Calculated properties

DFT (r2SCAN) run on aluminium nitride (AlN), point defect Gd_Al, neutral finished: Gd off-centering distance d_off = 0.04 Å